Q: What does HSE06 give for a N–Si defect pair (NC–SiC) in 4H-SiC (4H polytype, charge 0, spin 1/2, on the hexagonal site of C and the quasi-cubic site of C, about Cs symmetry, nucleus: Si with 4 C at 1.88 Å, 4.92 Å from the atom with the most spin) (remark: this charge is never the stable one; the isotropic part lacks core polarization)?
A: The principal ²⁹Si hyperfine value (smallest in size) is -35.4 MHz, the principal ²⁹Si hyperfine value (middle in size) is -35.4 MHz and the principal ²⁹Si hyperfine value (largest in size) is -35.5 MHz.

Q: What does HSE06 give for Ag on Si's site in diamond cubic Si (space group Fd-3m) (charge +1, spin 1, about Cs symmetry, nucleus: Si with 3 Si at 2.33 to 2.36 Å and 1 Ag at 2.47 Å, 4.12 Å from the atom with the most spin, mean of 2 alike) (remark: the ground state is unsure; the isotropic part lacks core polarization)?
A: The principal ²⁹Si hyperfine value (smallest in size) is -25.8 MHz, the principal ²⁹Si hyperfine value (middle in size) is -26.6 MHz and the principal ²⁹Si hyperfine value (largest in size) is -78.3 MHz.

Q: What does HSE06 give for Hg on Si's site in zinc-blende SiGe (space group F-43m) (an ordered alloy, charge -1, spin 1/2, about Cs symmetry, nucleus: Si with 4 Ge at 2.39 to 2.41 Å, 6.15 Å from the atom with the most spin, mean of 2 alike) (remark: sensitive to the k-mesh; the isotropic part lacks core polarization)?
A: The principal ²⁹Si hyperfine value (smallest in size) is -9.41 MHz, the principal ²⁹Si hyperfine value (middle in size) is -9.98 MHz and the principal ²⁹Si hyperfine value (largest in size) is -21.3 MHz.